Relaxed structures from a DFT study of Ti on In's site at the P core of the 90° Shockley partial in InP (F-43m)

They can include metastable forms and reference structures, such as a clean host or a free molecule. Learned potentials proposed many of the starting structures, and made any amorphous part.

The defect in the dipole's cell (In287P288Ti, charge -1, net moment 2 μB), relaxed in r2SCAN:
576
Lattice="20.4103 -20.5032 0.021 22.9027 20.5032 -0.0398 0 0 16.707" pbc="T T T"
P 11.416 -10.676 0.02
P 21.138 -7.267 0.001
P 28.312 -7.26 -0.002
In 8.952 -6.368 0.015
In 23.548 -6.4 -0.002
In 30.713 -6.413 0.017
P 37.689 -3.932 0.003
P 8.853 -3.813 0.014
P 30.808 -3.85 -0.001
In 3.963 -2.979 0.006
In 18.933 -2.989 -0.005
In 1.106 0.424 0.005
In 8.184 0.404 0.034
P 36.853 2.917 -0.015
P 22.073 2.987 -0.013
In 17.377 3.898 -0.007
In 24.492 3.862 -0.017
P 17.441 6.441 0.002
P 24.601 6.418 -0.009
P 31.88 6.354 0.033
In 34.304 7.239 -0.013
In 19.833 7.28 -0.007
In 27.023 7.263 -0.004
P 12.647 9.789 -0.017
P 19.842 9.83 0.001
P 27.054 9.826 -0.008
In 15.04 10.629 0.029
In 22.237 10.692 -0.011
In 29.474 10.684 0.006
P 22.183 13.248 -0.015
P 29.441 13.247 -0.015
In 17.388 14.029 -0.004
In 24.586 14.104 -0.022
In 19.631 17.494 -0.03
P 3.532 -0.442 0.068
In 31.878 3.764 0.072
P 15.003 13.175 0.084
In 14.547 0.591 0.195
In 33.208 -3.002 0.252
P 33.993 -0.549 0.842
In 12.056 0.593 1.46
P 36.047 -0.626 1.784
P 12.755 -3.722 1.927
In 12.674 -6.301 2.028
P 30.06 -0.496 1.999
In 25.395 0.442 1.987
In 40.837 0.44 2.037
P 11.424 3.036 2.011
In 6.753 3.896 2.03
In 13.786 3.94 2.045
In 9.064 7.282 2.027
In 23.221 17.51 2.049
P 22.837 20.056 2.047
P 17.612 -17.512 2.086
In 20.022 -16.654 2.093
P 19.907 -14.099 2.091
P 27.081 -14.06 2.065
In 15.021 -13.277 2.096
In 22.314 -13.245 2.089
P 15.034 -10.694 2.092
P 22.285 -10.687 2.086
P 29.449 -10.679 2.074
In 31.86 -9.893 2.084
In 10.216 -9.769 2.113
In 17.461 -9.83 2.093
In 24.685 -9.822 2.086
P 31.847 -7.356 2.088
P 17.518 -7.262 2.098
P 24.724 -7.267 2.083
P 10.233 -7.18 2.101
In 19.945 -6.408 2.091
In 27.125 -6.42 2.08
P 27.236 -3.863 2.07
P 5.223 -3.816 2.106
P 20.102 -3.847 2.095
In 36.52 -3.134 2.114
In 22.528 -2.97 2.077
In 29.636 -3.034 2.08
In 7.646 -2.915 2.14
In 15.283 -2.931 2.057
P 15.909 -0.444 2.115
P 22.951 -0.43 2.057
In 4.783 0.43 2.131
In 18.282 0.422 2.105
P 4.389 2.976 2.07
P 18.508 2.98 2.08
P 25.709 2.991 2.06
In 35.529 3.697 2.077
In 28.167 3.819 2.065
In 20.901 3.85 2.08
P 35.503 6.304 2.066
P 21.006 6.408 2.083
P 28.243 6.39 2.078
P 13.839 6.473 2.079
In 30.68 7.232 2.125
In 16.244 7.262 2.091
In 23.407 7.277 2.081
P 16.244 9.807 2.112
P 23.437 9.837 2.08
P 30.706 9.817 2.093
In 18.635 10.66 2.091
In 25.848 10.697 2.079
P 18.584 13.21 2.093
P 25.812 13.258 2.071
In 20.968 14.085 2.075
In 28.228 14.127 2.076
P 20.836 16.64 2.058
In 34.224 -6.514 2.212
P 33.021 2.873 2.234
P 7.237 -0.377 2.252
P 34.159 -3.978 2.379
In 32.396 0.37 2.613
P 12.32 -0.421 3.853
In 28.846 0.425 4.03
In 37.096 0.413 3.996
In 11.646 -2.886 4.086
P 26.455 -0.439 4.127
P 39.58 -0.441 4.072
P 14.922 2.97 4.118
P 7.873 3.104 4.141
In 39.279 3.83 4.131
In 10.264 3.938 4.109
P 10.255 6.48 4.117
P 24.437 16.648 4.142
In 19.639 17.524 4.137
P 21.222 -17.521 4.18
In 23.622 -16.663 4.182
P 16.273 -14.11 4.179
P 23.504 -14.108 4.178
In 18.692 -13.252 4.178
In 25.899 -13.252 4.17
P 11.421 -10.685 4.193
P 18.676 -10.691 4.176
P 25.854 -10.7 4.172
In 28.251 -9.871 4.167
In 13.833 -9.773 4.17
In 21.09 -9.834 4.175
P 21.143 -7.275 4.173
P 28.251 -7.33 4.171
P 13.862 -7.187 4.15
In 30.664 -6.587 4.182
In 16.312 -6.369 4.181
In 23.548 -6.404 4.169
In 9.032 -6.239 4.192
P 30.645 -4.066 4.16
P 37.707 -3.913 4.211
P 16.434 -3.805 4.188
P 23.693 -3.848 4.164
P 9.067 -3.632 4.198
In 3.937 -2.99 4.184
In 18.903 -2.968 4.177
In 26.101 -2.985 4.156
P 3.536 -0.447 4.174
P 19.366 -0.437 4.233
In 1.13 0.431 4.152
In 14.717 0.397 4.191
In 21.797 0.433 4.175
P 29.356 2.947 4.179
P 22.088 2.985 4.163
P 36.845 2.961 4.151
In 17.311 3.828 4.16
In 24.507 3.854 4.152
P 31.879 6.343 4.238
P 17.407 6.387 4.178
P 24.617 6.418 4.162
In 19.803 7.247 4.17
In 34.309 7.227 4.159
In 12.652 7.289 4.166
In 27.037 7.278 4.162
P 12.64 9.828 4.171
P 19.827 9.802 4.175
P 27.081 9.849 4.162
In 15.047 10.621 4.206
In 22.222 10.676 4.168
In 29.504 10.73 4.171
P 22.173 13.233 4.162
P 29.51 13.313 4.157
In 17.394 14.039 4.189
In 24.575 14.093 4.156
In 31.855 3.757 4.318
P 15.021 13.16 4.255
In 8.359 0.586 4.381
In 32.935 -3.121 4.474
P 32.259 -0.637 5.12
In 10.844 0.587 5.649
P 30.182 -0.631 5.948
P 36.132 -0.503 6.148
In 29.591 -3.124 6.235
In 40.824 0.43 6.156
In 25.369 0.457 6.244
P 11.43 3.036 6.173
In 20.89 3.837 6.246
In 13.82 3.856 6.22
In 28.133 3.852 6.241
P 13.834 6.413 6.236
In 9.065 7.276 6.219
In 23.403 7.265 6.248
In 25.844 10.682 6.249
P 25.803 13.242 6.242
In 20.971 14.092 6.249
In 28.217 14.106 6.238
P 20.835 16.649 6.229
In 23.222 17.521 6.23
P 22.855 20.071 6.2
P 17.597 -17.52 6.264
In 20.013 -16.665 6.268
P 19.9 -14.106 6.27
P 27.08 -14.067 6.273
In 22.308 -13.254 6.268
In 15.068 -13.23 6.268
P 15.052 -10.66 6.256
P 22.277 -10.694 6.266
P 29.449 -10.681 6.258
In 31.853 -9.875 6.286
In 10.219 -9.772 6.28
In 17.478 -9.819 6.263
In 24.676 -9.831 6.258
P 17.532 -7.258 6.255
P 24.709 -7.277 6.261
P 31.845 -7.337 6.296
P 10.233 -7.183 6.277
In 19.956 -6.407 6.26
In 27.112 -6.449 6.262
In 12.673 -6.303 6.263
P 20.11 -3.851 6.253
P 27.196 -3.896 6.258
P 5.202 -3.845 6.262
P 12.744 -3.718 6.268
In 22.535 -2.978 6.255
In 36.507 -3.049 6.278
In 7.614 -2.922 6.263
In 15.251 -2.915 6.299
P 6.991 -0.434 6.314
P 22.96 -0.44 6.26
In 4.621 0.423 6.298
In 18.123 0.428 6.306
P 4.378 2.981 6.257
P 18.484 2.974 6.253
P 25.691 3.003 6.251
In 35.637 3.834 6.279
In 6.753 3.886 6.256
P 21 6.397 6.255
P 28.233 6.414 6.259
P 35.554 6.398 6.254
In 16.228 7.247 6.267
In 30.667 7.261 6.301
P 16.238 9.796 6.292
P 23.433 9.825 6.253
P 30.701 9.837 6.267
In 18.633 10.644 6.264
P 18.593 13.194 6.267
In 34.238 -6.526 6.364
P 15.661 -0.378 6.415
P 33.217 2.932 6.426
P 34.189 -3.986 6.479
In 33.844 0.453 6.824
P 10.575 -0.437 8.026
In 29.144 0.432 8.194
In 37.355 0.395 8.189
In 25.892 -13.203 8.346
P 25.872 -10.654 8.348
In 28.277 -9.82 8.344
P 13.896 -7.233 8.327
In 16.336 -6.399 8.349
P 16.488 -3.845 8.344
P 23.7 -3.839 8.347
In 18.934 -2.989 8.348
In 26.109 -2.959 8.341
In 11.272 -2.905 8.259
P 19.368 -0.455 8.343
P 39.746 -0.457 8.287
P 26.65 -0.433 8.26
In 21.772 0.438 8.327
P 7.931 2.98 8.322
P 22.072 2.987 8.34
P 29.392 2.976 8.308
P 15.001 3.104 8.333
In 39.285 3.845 8.328
In 10.291 3.892 8.273
In 17.376 3.899 8.346
In 24.489 3.863 8.336
P 10.253 6.44 8.3
P 24.599 6.419 8.343
In 12.655 7.248 8.324
In 34.307 7.243 8.349
In 19.833 7.278 8.346
In 27.02 7.266 8.348
P 12.647 9.79 8.337
P 27.053 9.828 8.344
In 22.237 10.691 8.342
P 22.184 13.248 8.338
P 29.44 13.25 8.336
In 17.39 14.025 8.35
In 24.587 14.103 8.332
P 24.457 16.659 8.316
In 19.636 17.491 8.325
P 21.214 -17.523 8.36
In 23.611 -16.66 8.362
P 16.276 -14.096 8.362
P 23.508 -14.1 8.357
In 18.696 -13.243 8.361
P 11.417 -10.673 8.375
P 18.674 -10.68 8.357
In 13.842 -9.805 8.352
In 21.089 -9.826 8.355
P 21.139 -7.265 8.354
P 28.305 -7.266 8.352
In 8.953 -6.368 8.368
In 23.549 -6.4 8.352
In 30.705 -6.428 8.374
P 30.783 -3.864 8.361
P 37.691 -3.933 8.356
P 8.853 -3.812 8.367
In 3.965 -2.979 8.36
P 3.534 -0.442 8.422
In 1.108 0.425 8.361
In 8.185 0.405 8.386
P 36.874 2.931 8.351
P 17.441 6.442 8.354
P 31.882 6.356 8.387
P 19.842 9.828 8.355
In 15.041 10.628 8.383
In 29.472 10.688 8.355
P 15.004 13.175 8.44
In 14.546 0.591 8.548
In 31.873 3.772 8.466
In 33.188 -3.082 8.639
P 33.928 -0.614 9.26
In 12.056 0.593 9.814
P 35.997 -0.627 10.114
P 12.756 -3.72 10.28
In 25.395 0.444 10.342
P 17.617 -17.511 10.448
P 19.908 -14.098 10.447
P 27.081 -14.061 10.419
In 22.315 -13.244 10.444
P 15.035 -10.692 10.447
P 22.285 -10.686 10.441
P 29.448 -10.681 10.428
In 31.859 -9.897 10.44
In 17.462 -9.829 10.448
In 24.684 -9.822 10.441
P 31.845 -7.36 10.445
P 24.723 -7.267 10.438
In 19.946 -6.408 10.445
In 27.124 -6.419 10.437
In 12.674 -6.3 10.382
P 27.234 -3.862 10.427
P 20.103 -3.847 10.449
In 22.529 -2.969 10.432
In 29.632 -3.03 10.45
In 15.283 -2.93 10.41
P 30.069 -0.494 10.36
P 22.951 -0.429 10.409
In 40.839 0.442 10.403
P 4.389 2.976 10.424
P 11.424 3.036 10.364
P 18.507 2.98 10.433
P 25.709 2.993 10.411
In 35.536 3.7 10.444
In 28.166 3.825 10.423
In 6.753 3.895 10.384
In 13.786 3.939 10.398
In 20.9 3.851 10.434
P 35.505 6.307 10.425
P 21.006 6.408 10.437
P 28.241 6.395 10.428
P 13.839 6.473 10.432
In 9.064 7.281 10.381
In 16.245 7.261 10.444
In 23.406 7.278 10.435
P 23.437 9.837 10.434
P 30.704 9.828 10.442
In 18.636 10.658 10.444
In 25.848 10.697 10.433
P 18.586 13.208 10.446
P 25.812 13.258 10.424
In 20.97 14.083 10.429
In 28.228 14.127 10.429
P 20.84 16.638 10.412
In 23.224 17.51 10.403
P 22.838 20.055 10.403
In 20.027 -16.653 10.451
In 15.023 -13.275 10.453
In 10.216 -9.765 10.468
P 17.519 -7.261 10.452
P 10.233 -7.177 10.455
P 5.223 -3.816 10.46
In 36.509 -3.139 10.459
In 7.647 -2.915 10.494
P 15.909 -0.443 10.469
In 4.784 0.43 10.485
In 18.282 0.422 10.459
In 30.674 7.247 10.473
P 16.244 9.806 10.466
In 34.225 -6.531 10.576
P 7.239 -0.377 10.605
P 33.027 2.88 10.604
P 34.159 -3.996 10.766
In 32.378 0.398 11.055
P 12.321 -0.42 12.206
In 11.646 -2.886 12.44
P 39.563 -0.445 12.42
In 28.845 0.432 12.391
In 37.061 0.385 12.41
P 21.224 -17.521 12.536
In 23.624 -16.663 12.537
P 16.269 -14.116 12.534
P 23.504 -14.108 12.532
In 18.687 -13.256 12.533
In 25.899 -13.251 12.525
P 11.421 -10.682 12.547
P 18.674 -10.694 12.53
P 25.855 -10.699 12.526
In 28.252 -9.869 12.521
In 13.833 -9.772 12.526
In 21.088 -9.835 12.529
P 21.142 -7.276 12.527
P 28.253 -7.328 12.526
P 13.862 -7.186 12.504
In 30.666 -6.581 12.54
In 16.313 -6.369 12.536
In 23.547 -6.404 12.524
In 9.032 -6.238 12.547
P 30.652 -4.06 12.52
P 16.434 -3.805 12.542
P 23.692 -3.848 12.518
In 3.938 -2.991 12.538
In 18.902 -2.968 12.53
In 26.1 -2.983 12.514
P 3.538 -0.448 12.528
P 26.455 -0.437 12.48
In 1.132 0.43 12.507
In 14.717 0.398 12.545
In 21.797 0.433 12.528
P 36.837 2.943 12.514
P 14.923 2.97 12.471
P 22.088 2.985 12.516
P 29.36 2.956 12.527
P 7.873 3.104 12.494
In 17.311 3.828 12.514
In 39.266 3.822 12.489
In 10.265 3.937 12.463
In 24.507 3.854 12.505
P 17.408 6.387 12.531
P 24.617 6.417 12.515
P 10.255 6.479 12.471
In 19.803 7.247 12.524
In 34.307 7.231 12.52
In 12.652 7.288 12.52
In 27.038 7.279 12.516
P 12.64 9.826 12.526
P 19.828 9.802 12.529
P 27.081 9.849 12.516
In 22.222 10.675 12.523
In 29.503 10.733 12.526
P 22.174 13.232 12.517
P 29.51 13.315 12.511
In 17.393 14.042 12.54
In 24.575 14.092 12.51
P 24.438 16.647 12.496
In 19.637 17.523 12.488
P 37.707 -3.912 12.554
P 9.068 -3.631 12.552
P 19.366 -0.437 12.586
P 31.871 6.371 12.58
In 15.049 10.615 12.562
P 15.025 13.151 12.616
In 8.36 0.586 12.735
In 31.859 3.795 12.692
In 32.932 -3.083 12.851
P 32.315 -0.6 13.538
In 10.844 0.586 14.003
P 30.193 -0.619 14.297
P 36.021 -0.523 14.516
In 40.817 0.424 14.506
P 11.431 3.036 14.527
P 17.593 -17.524 14.618
In 20.008 -16.667 14.622
P 19.898 -14.108 14.624
P 27.08 -14.067 14.627
In 22.306 -13.254 14.621
In 15.05 -13.245 14.621
P 15.047 -10.671 14.609
P 22.277 -10.695 14.62
P 29.449 -10.681 14.612
In 31.853 -9.875 14.639
In 10.219 -9.77 14.634
In 17.472 -9.825 14.617
In 24.676 -9.83 14.612
P 17.529 -7.263 14.609
P 24.711 -7.276 14.615
P 31.846 -7.338 14.65
P 10.232 -7.182 14.631
In 19.953 -6.409 14.614
In 27.114 -6.444 14.617
In 12.673 -6.303 14.616
P 20.109 -3.853 14.607
P 27.2 -3.892 14.613
P 5.202 -3.846 14.617
P 12.744 -3.718 14.622
In 29.595 -3.108 14.592
In 22.533 -2.979 14.609
In 36.521 -3.028 14.625
In 7.613 -2.922 14.618
P 22.959 -0.441 14.613
In 25.369 0.456 14.599
P 4.379 2.981 14.612
P 18.485 2.974 14.607
P 25.69 3.002 14.604
In 20.891 3.837 14.6
In 35.564 3.786 14.628
In 6.753 3.886 14.61
In 13.821 3.855 14.574
In 28.134 3.85 14.593
P 13.834 6.412 14.59
P 21.001 6.398 14.609
P 28.234 6.414 14.612
P 35.54 6.369 14.605
In 16.229 7.245 14.621
In 9.065 7.276 14.572
In 23.405 7.264 14.602
P 16.24 9.793 14.648
P 23.434 9.824 14.607
P 30.701 9.842 14.622
In 18.633 10.647 14.618
In 25.846 10.681 14.604
P 18.591 13.196 14.62
P 25.803 13.241 14.596
In 20.969 14.092 14.602
In 28.217 14.104 14.593
P 20.833 16.649 14.582
In 23.219 17.521 14.582
P 22.852 20.07 14.55
In 34.235 -6.518 14.718
In 15.251 -2.915 14.653
P 6.991 -0.435 14.668
In 4.622 0.422 14.652
In 18.123 0.428 14.66
P 33.152 2.859 14.742
In 30.667 7.266 14.656
P 34.203 -3.986 14.828
P 15.662 -0.378 14.769
Ti 33.815 0.449 15.213
P 10.574 -0.438 16.381
In 29.152 0.429 16.526
In 37.327 0.373 16.507
In 11.271 -2.906 16.612
P 39.737 -0.457 16.632
P 26.65 -0.432 16.614
In 10.292 3.892 16.627
P 21.214 -17.523 16.712
In 23.61 -16.66 16.715
P 16.27 -14.103 16.713
P 23.509 -14.1 16.71
In 18.689 -13.247 16.713
In 25.893 -13.201 16.699
P 18.672 -10.684 16.71
P 25.875 -10.651 16.701
In 13.841 -9.807 16.704
In 21.086 -9.828 16.708
In 28.28 -9.814 16.697
P 13.895 -7.235 16.68
In 16.335 -6.4 16.702
P 16.487 -3.846 16.697
P 23.699 -3.84 16.7
In 26.108 -2.957 16.693
P 19.368 -0.455 16.696
In 21.773 0.437 16.681
P 7.931 2.98 16.676
P 29.388 2.975 16.661
P 15.002 3.104 16.687
In 39.263 3.836 16.675
P 10.253 6.439 16.653
In 12.655 7.248 16.677
P 24.455 16.659 16.669
